{"compound": "NpSb", "space_group": "P4/mmm, tetragonal", "method": "r2SCAN", "ratio of the second-greatest to the greatest of the three principal plasma energies": 0.51, "share of sunlight that a flat surface absorbs [%]": 47, "transmittance of daylight through a film 10 nm thick [%]": 28, "plasmonic quality −ε1/ε2 at 300 nm": 0.03, "reflectance at 300 nm [%]": 45, "contrast of the reflectance between polarisations at 300 nm [points]": 12}
{"compound": "Ti2Sn", "space_group": "P63/mmc, hexagonal", "method": "r2SCAN+rVV10", "ratio of the second-greatest to the greatest of the three principal plasma energies": 0.57, "share of sunlight that a flat surface absorbs [%]": 45, "transmittance of daylight through a film 10 nm thick [%]": 24, "plasmonic quality −ε1/ε2 at 633 nm": 0.00, "reflectance at 633 nm [%]": 51, "contrast of the reflectance between polarisations at 633 nm [points]": 1}
{"compound": "Fe5Co3", "space_group": "Im-3m, cubic", "method": "r2SCAN", "ratio of the second-greatest to the greatest of the three principal plasma energies": 1, "share of sunlight that a flat surface absorbs [%]": 38, "transmittance of daylight through a film 10 nm thick [%]": 24, "plasmonic quality −ε1/ε2 at 633 nm": 0.03, "reflectance at 633 nm [%]": 53, "contrast of the reflectance between polarisations at 633 nm [points]": 0}
{"compound": "Zr4N5", "space_group": "C2/m, monoclinic", "method": "r2SCAN", "ratio of the second-greatest to the greatest of the three principal plasma energies": 0.67, "share of sunlight that a flat surface absorbs [%]": 65, "transmittance of daylight through a film 10 nm thick [%]": 83, "plasmonic quality −ε1/ε2 at 633 nm": 0.00, "reflectance at 633 nm [%]": 26, "contrast of the reflectance between polarisations at 633 nm [points]": 28}